Calculated properties

With r2SCAN, we obtain for La6AgSn in I4/mmm an incompressibility of 39 GPa.
With r²SCAN+rVV10, we obtain for PtAgTe₄ in P2/m an incompressibility of 50 GPa.
Calculations on AlPd₅Si in P4/mmm with r2SCAN yield an incompressibility of 181 GPa.
With r2SCAN, we obtain for Cu₆La₆O₁₇ in C2/m an incompressibility of 126 GPa.
With r2SCAN, we obtain for TaV4Mo in F-43m an incompressibility of 222 GPa.
Calculations on Al₂Rh₂NiCrTi₂ in P-4m2 with r2SCAN yield an incompressibility of 173 GPa.
With r2SCAN, we obtain for BiCu₂O₆As in Pnma an incompressibility of 79 GPa.
Calculations on ZnBeS2 in P-4m2 with r2SCAN yield an incompressibility of 87 GPa.
Calculations on FePtCu in Imm2 with r2SCAN yield an incompressibility of 199 GPa.
Calculations on TaCo3B2 in Imma with r2SCAN yield an incompressibility of 288 GPa.
Calculations on Ga₇AgLa₂ in P4mm with r2SCAN yield an incompressibility of 76 GPa.
Calculations on SnMgSc₂N in P4/mmm with r2SCAN yield an incompressibility of 105 GPa.
With r2SCAN, we obtain for Pt₅Pd₂Sc in I4/mmm an incompressibility of 218 GPa.
Calculations on Sn₃Ir₂Sc₃ in P-62m with r2SCAN yield an incompressibility of 112 GPa.
With r2SCAN, we obtain for SnBi₃Ag₃S₈ in R-3m an incompressibility of 59 GPa.
With r2SCAN, we obtain for GaAuNi₃La in P2/m an incompressibility of 132 GPa.